Mg2NiZnSn2 (R3m) | PBEsol | DOS within ~0.2 eV of EF 0.376 states/eV per atom
Ti2SeS(100) slab (Imm2), 4.9 Å thick film | PBEsol | DOS within ~0.2 eV of EF 0.884 states/eV per atom
B2 CoFe (Pm-3m) | LDA | DOS within ~0.2 eV of EF 0.896 states/eV per atom | mean carrier speed at the Fermi energy 3.245 10⁵ m/s | spin polarization near EF -62.98 % | maximum atom-resolved spin moment 2.676 μB; vs observed: ordered moment 3.05 μB (ordered CsCl type, for Fe, approximate)
RuCoGeSi (P21), (100) surface, 4.6 Å film | PBE | DOS within ~0.2 eV of EF 0.731 states/eV per atom | spin polarization near EF -27.03 % | maximum atom-resolved spin moment 0.432 μB
CdO (cadmium oxide) (Fm-3m), (001) surface, 18.8 Å thick film | WC | DOS within ~0.2 eV of EF 0.219 states/eV per atom
TiTaSi2 (titanium tantalum silicide) (R-3m), (11-20) surface, 7.2 Å thick film | r²SCAN | DOS within ~0.2 eV of EF 0.683 states/eV per atom
RhAsI (P3m1) | LDA | DOS within ~0.2 eV of EF 0.498 states/eV per atom | mean carrier speed at the Fermi energy 4.963 10⁵ m/s
LaB6 (lanthanum boride) (Pm-3m), (110) surface, 11.7 Å thick film | LDA | DOS within ~0.2 eV of EF 0.217 states/eV per atom
TaSeTe (R3m), nanosheet, 1L | PBE+D3(BJ) | DOS within ~0.2 eV of EF 0.950 states/eV per atom
In (P63/mmc) | r²SCAN | DOS within ~0.2 eV of EF 0.424 states/eV per atom | mean carrier speed at the Fermi energy 11.38 10⁵ m/s
intermetallic Ni3Sn4(001) slab (C2/m), 5.0 Å thick film | PBE | DOS within ~0.2 eV of EF 0.714 states/eV per atom
intermetallic TiCu, slab cut parallel to the (001) plane, ≈12 Å thick, Ti → W substitution at the outermost Ti sites | PW91 | DOS within ~0.2 eV of EF 0.915 states/eV per atom
intermetallic WMo6 (C2/m) | PBE | DOS within ~0.2 eV of EF 0.615 states/eV per atom
intermetallic IrNi2Cu(110) slab (Pmmm), 6.3 Å thick film | PBE | DOS within ~0.2 eV of EF 1.580 states/eV per atom
intermetallic SrAu2(11-20) slab (P6/mmm), 4.8 Å thick film | r2SCAN+rVV10 | DOS within ~0.2 eV of EF 0.267 states/eV per atom
MnGaGe (P4/nmm), (100) surface, 9.9 Å film | LDA | DOS within ~0.2 eV of EF 0.530 states/eV per atom | spin polarization near EF -18.65 % | maximum atom-resolved spin moment 2.510 μB